First-principles data

formula	symmetry	case	theory	remark	result
ZrSnS2Se2	C2/m	sheet, 1 layer	r²SCAN-L	-	ionisation energy 6.34 eV
Y4NiRu3Ga	Cm	-	mBEEF	doubtful: it includes the strain energy of another functional's geometry	formation energy from the elements -0.46 eV per atom
Cu7GaAl4	P-1	(001) surface, 12.6 Å film	DFT (r2SCAN)	-	WF 4.66 eV
As1 Hf2 Mg2 Pt4 Sb3	C2	-	PET-OMAD-S (machine-learned potential)	-	polycrystalline shear wave velocity 1.979 km/s; θD^el 241.5 K